hexagonal Ag<sub>3</sub>Zn<sub>3</sub>Al (0001) (P6<sub>3</sub>/m), 6.7 Å slab | r2SCAN | surface formation energy: 0.92 J/m^2
orthorhombic MgCdZnTe<sub>3</sub> (Imm2) | LDA | computed largest E<sub>g</sub> near the Fermi energy: 1.029 eV | computed gap between the highest occupied and lowest unoccupied levels: 1.029 eV
hexagonal HfV<sub>6</sub>Sn<sub>6</sub> (10-11) (P6/mmm), 4.1 Å slab | HSE06 (remark: doubtful: it includes the strain energy of another functional's geometry) | surface formation energy: 1.47 J/m^2
Nb, (111) film, about 11 Å thick, with Ti for the outermost Nb | rev-vdW-DF2 | vacuum work function: 3.94 eV
MoReS3Te (Pm) | rVV10 | wavenumber of the lowest-lying optical phonon at the Brillouin zone centre (negative if imaginary): 85.68 cm-1
FePd3Cu (Cmcm), (100) surface, 7.8 Å film | r2SCAN | average nearest-neighbor distance ⟨d<sub>NN</sub>⟩: 2.549 angstrom | vertical distance between the film's topmost and bottommost nuclei: 5.905 angstrom | separation of the closest pair of atoms: 2.509 angstrom
monoclinic CaLa<sub>2</sub>Ni<sub>4</sub>Ga<sub>2</sub> (001) (C2/m), 8.0 Å slab | PBEsol | surface formation energy: 1.15 J/m^2
triclinic In<sub>6</sub>GaSb<sub>7</sub> (P1), neutral gallium interstitial (Ga<sub>i</sub>), periodic cell with 28 atoms | HSE06 | computed largest E<sub>g</sub> near the Fermi energy: 0.405 eV | computed gap between the highest occupied and lowest unoccupied levels: 0.000 eV
monoclinic Ti<sub>2</sub>GeO<sub>6</sub> (110) (C2/c), 7.7 Å slab | HSE06 (remark: doubtful: it includes the strain energy of another functional's geometry) | surface formation energy: 0.29 J/m^2
triclinic Sr<sub>9</sub>Al<sub>8</sub>SnSi<sub>18</sub> (P1), dopant pair: middle | r2SCAN (remark: doubtful) | binding energy E<sub>b</sub> of the defect pair (negative for attraction): 0.136 eV
monoclinic Mg<sub>2</sub>PdAu<sub>6</sub> (C2/m) | PET-OMat-S (machine-learned potential) | wavenumber of the lowest-lying optical phonon at the Brillouin zone centre (negative if imaginary): 55.79 cm-1
rhombohedral In<sub>2</sub>Al<sub>2</sub>BAs<sub>5</sub> (R3m), lead dopant on an indium site (Pb<sub>In</sub>) (site 2 of 2), 1-in-8 replacement | r²SCAN+rVV10 | energy of substitution: 1.49 eV